{"formula": "Ag1 Cu9(110) slab", "sg": "Pmmm", "case": "8.3 Å thick", "xc": "r2SCAN", "work function [eV]": 4.72}
{"formula": "Ca3 Ni8 Y1", "sg": "Cm", "case": "neutral antisite Ca on the Ni sublattice (site 2 of 4), cell size N_atoms = 36", "xc": "HSEsol", "density of states within about 0.4 eV of the Fermi level [states/eV per atom]": 0.466}
{"formula": "C4 Mo1 Nb1 Si2", "sg": "P3m1", "case": "Al incorporated on the Mo sublattice, sublattice concentration 1/4", "xc": "PBEsol+DMFT", "largest lasting moment of a d shell in the paramagnet [μB]": 0.225, "largest instantaneous moment of a d shell [μB]": 1.744}
{"formula": "Se1 Sn1", "sg": "P21/m", "xc": "mBEEF", "calculated band gap [eV]": 0.38, "observed": "Se1 Sn1 (Pnma): band gap 0.9 eV (approximate)"}
{"formula": "Ni6 Pd1 Pt2", "sg": "P42/mnm", "xc": "r2SCAN", "bulk modulus [GPa]": 209}
{"formula": "Cu3 Ni3 Sb2", "sg": "Fmmm", "xc": "r2SCAN", "mean distance from Cu to its 12 nearest neighbours [Å]": 2.666}
{"formula": "Hf3CuC", "sg": "Cmcm", "case": "(110) surface, 6.3 Å film", "xc": "PET-OMAD-S (machine-learned potential)", "surface energy [J/m2]": 2.23}
{"formula": "Al1 Fe3", "sg": "P4/mmm", "xc": "MGGAC", "density of states within about 0.4 eV of the Fermi level [states/eV per atom]": 0.523, "spin polarisation near the Fermi level [%]": -37.27, "largest spin moment on one atom [μB]": 2.776, "observed": "Al1 Fe3 (D03, Fm-3m): ordered moment 2.14 μB (for Fe, the other Fe site, not Fe1)"}
{"formula": "Co1 Mn2 O4 S2", "sg": "Cm", "xc": "r2SCAN+rVV10", "density of states within about 0.4 eV of the Fermi level [states/eV per atom]": 0.298, "spin polarisation near the Fermi level [%]": -29.55, "largest spin moment on one atom [μB]": 2.738}
{"formula": "Ag6 Au2 Sb1(010) slab", "sg": "Immm", "case": "4.3 Å thick", "xc": "HSE06", "density of states within about 0.2 eV of the Fermi level [states/eV per atom]": 0.294}
{"formula": "Al2 C1 Ta3", "sg": "P4132", "case": "Cd incorporated on the Al sublattice, 6.25% Cd doping", "xc": "r2SCAN", "lattice constant a [Å]": 7.070, "mean distance from the doped site to its 12 nearest neighbours [Å]": 2.901, "change in volume per atom [%]": 0.476}
{"formula": "Al2 Li1 Pd6 Pt3", "sg": "C2/m", "xc": "r2SCAN", "transverse speed of sound in a polycrystal [km/s]": 2.185, "elastic Debye temperature [K]": 300.2}
{"formula": "K1 Li2 Rb1 Te2", "sg": "P4mm", "xc": "HSE06", "density [g/cm³]": 3.480, "mean distance to the nearest neighbour [Å]": 3.104, "mean distance from Rb to its 14 nearest neighbours [Å]": 3.879, "mean distance from K to its 14 nearest neighbours [Å]": 3.848}
{"formula": "Y2RuCo", "sg": "Fm-3m", "case": "(110) surface, 7.1 Å film", "xc": "PBEsol+SOC", "surface energy [J/m2]": 1.69}
{"formula": "ordered Hf0.5Zr0.5O2", "sg": "I41md", "case": "neutral Zr-site vacancy, cell size N_atoms = 48", "xc": "HSE06", "calculated widest gap near the Fermi level [eV]": 2.864, "calculated gap between filled and empty levels [eV]": 2.243, "net spin moment of the cell [μB]": 4, "largest spin moment on one atom [μB]": 0.832}
{"formula": "Ga3Al2N3Sb2", "sg": "Cm", "xc": "PBEsol", "density of states within about 0.4 eV of the Fermi level [states/eV per atom]": 0.116}
{"formula": "Co2 Ga2 Ir1 Mn2 Pt1", "sg": "P-4m2", "case": "neutral antisite Ga on the Mn sublattice, cell size N_atoms = 32", "xc": "PBEsol", "density of states within about 0.4 eV of the Fermi level [states/eV per atom]": 0.441, "spin polarisation near the Fermi level [%]": 50.60, "net spin moment of the cell [μB]": 32.32, "largest spin moment on one atom [μB]": 3.222}
{"formula": "Al1 B4 Ga1 Ge2 Hf8", "sg": "Imm2", "xc": "PET-OMat-S (machine-learned potential)", "formation energy [eV/atom]": -0.51}
{"formula": "Ge2 Pd3 Si1 Ti3", "case": "(10-10)-oriented slab, thickness t ≈ 11 Å (ordered-cell indices), Sn substitution at the outermost Ge sites", "xc": "HSE06", "net magnetic moment [μB/atom]": 0.25}
{"formula": "Co4 Ta1 W1(10-10) slab", "sg": "P63mc", "case": "12.1 Å thick", "xc": "PBEsol", "density of states within about 0.2 eV of the Fermi level [states/eV per atom]": 1.412}
{"formula": "Pd5 Si1 Ti1", "sg": "P4/mmm", "case": "neutral Pd-site vacancy (11-fold site), cell size N_atoms = 28", "xc": "HSE06", "density of states within about 0.4 eV of the Fermi level [states/eV per atom]": 0.401}
{"formula": "Ce1 K1 S4 Si1", "sg": "P21/m", "case": "N incorporated on the S sublattice (site 2 of 3), 12.5% N doping", "xc": "PBEsol+SOC", "remark": "doubtful: the moment doesn't fit the electron count, so bands are partly filled on this k-mesh", "net spin moment of the cell [μB]": 0.865, "largest spin moment on one atom [μB]": 0.663, "largest orbital moment on one atom, in size [μB]": 0.580}
{"formula": "Cu1 O2 Sr1", "sg": "Cmcm", "case": "As incorporated on the O sublattice (3-fold site), sublattice concentration 1/16", "xc": "r2SCAN", "lattice constant a [Å]": 3.649, "lattice constant b [Å]": 16.36, "lattice constant c [Å]": 3.929, "mean distance from the doped site to its 3 nearest neighbours [Å]": 2.291, "change in volume per atom [%]": 2.619}
{"formula": "Cl6 Cs2 Hg1 Pd1(100) slab", "sg": "I4/mmm", "case": "7.4 Å thick", "xc": "HSE06", "surface energy [J/m2]": 0.11}
{"formula": "H1 I1 Sr1", "case": "S incorporated on the I sublattice in a sheet, sublattice concentration 1/8", "xc": "PBEsol", "net spin moment of the cell [μB]": 1}
{"formula": "Li4 Pb1 S4 Se2 Sn1", "sg": "Cm", "xc": "r2SCAN", "hole mass (harmonic mean over directions) [m_e]": 0.832, "energy of mixing from Li2SnS2Se and Li2PbS2Se in the Cmc21 structure [meV/atom]": -0.241}
{"formula": "Au1 Ca1 In2(110) slab", "sg": "Cmcm", "case": "8.4 Å thick", "xc": "HISS+SOC", "remark": "doubtful: it includes the strain energy of another functional's geometry", "surface energy [J/m2]": 0.94}
{"formula": "Au3 Pd4", "case": "(001)-oriented slab, thickness ≈ 10 Å, indexed as {110} in the underlying cubic cell", "xc": "PBEsol", "lattice constant a [Å]": 2.798, "lattice constant b [Å]": 3.946, "mean distance to the nearest neighbour [Å]": 2.731, "height between the outermost atoms [Å]": 8.251}
{"formula": "Ge1 S2", "sg": "I-42d", "xc": "r2SCAN0", "calculated widest gap near the Fermi level [eV]": 4.623, "calculated gap between filled and empty levels [eV]": 4.623, "observed": "Ge1 S2 (phase not stated): band gap 3.4 eV"}
{"formula": "A15 Mo3Ge", "sg": "Pm-3n", "case": "Cu substituting for Ge, 1 in 8", "xc": "PBEsol", "lattice constant a [Å]": 4.901, "mean distance from the doped site to its 12 nearest neighbours [Å]": 2.722, "change in volume per atom [%]": -0.402}
{"formula": "Bi1 Co1 Cu1 Sn1", "sg": "P3m1", "xc": "SevenNet-l3i5 (machine-learned potential)", "elastic constant C44 [GPa]": 38.04, "Poisson's ratio (Hill average)": 0.402, "longitudinal speed of sound in a polycrystal [km/s]": 3.470, "transverse speed of sound in a polycrystal [km/s]": 1.405, "elastic Debye temperature [K]": 176.9}
{"formula": "Fr2 Ga3", "sg": "Fmmm", "case": "Sn incorporated on the Ga sublattice (5-fold site), sublattice concentration 1/18", "xc": "r2SCAN", "lattice constant a [Å]": 9.022, "lattice constant b [Å]": 9.027, "lattice constant c [Å]": 17.27, "mean distance from the doped site to its 5 nearest neighbours [Å]": 2.835, "change in volume per atom [%]": 2.522}